DFT results

When Be1 Ca1 H1 Sb1 (space group P3m1) is calculated with HSE06, the calculated band gap is 1.87 eV.
When Cd5Se4S (space group P3m1) is calculated with GW (G₀W₀@HSE06), the calculated band gap is 2.06 eV.
When Ba2AuBi (space group Fm-3m) is calculated with HSE06, the calculated band gap is 0.77 eV.
We ran TASK on ZnBe3Se4 (space group P-43m) and found that its calculated band gap is 4.05 eV.
When Cu2 Ge1 S2 Te1 (space group Imm2) is calculated with HSE06, the calculated band gap is 1.01 eV.
When Al1 Sb1 Te1 Zn1 (space group Pmn2$_1$) is calculated with HSE06, the calculated band gap is 2.13 eV.
When Cu1 Rb2 Se4 Ta1 (space group Fddd) is calculated with HSE06, the calculated band gap is 2.92 eV.
When TeBr$_2$ (tellurium(II) bromide) (space group P1) is calculated with DD-r2SCANH with spin-orbit coupling, the calculated band gap is 1.70 eV.
When ordered Zr$_{0.25}$Ti$_{0.75}$ (space group P6$_3$/mmc) is calculated with r²SCAN, the calculated band gap is 0.00 eV. Experimentally, Zr0.25Ti0.75 (alloy, α (hcp), P63/mmc) has a band gap of 0 eV (a metal, no gap).
We ran DD-r2SCANH with spin-orbit coupling on Ag1 Na5 O4 (space group C2/m) and found that its calculated band gap is 3.98 eV.
We ran DD-r2SCANH with spin-orbit coupling on tetragonal barium dioxide and found that its calculated band gap is 5.29 eV.
We ran HSE06 on Cu1 Ga3 P2 Se2 (space group C2) and found that its calculated band gap is 1.60 eV.
When ZnAlON (space group Pmc21) is calculated with DD-r2SCANH with spin-orbit coupling, the calculated band gap is 4.40 eV.
When Ag2 Ge1 Mg1 S4 (space group P$\bar{4}$2m) is calculated with HSE06, the calculated band gap is 1.67 eV.
We ran HSE06 on La1 P1 S3 (space group Pna2$_1$) and found that its calculated band gap is 2.29 eV.
When C15 ZrIr$_2$ is calculated with r²SCAN, the calculated band gap is 0.00 eV. When it is measured, the band gap is 0 eV (Laves, a metal, no gap).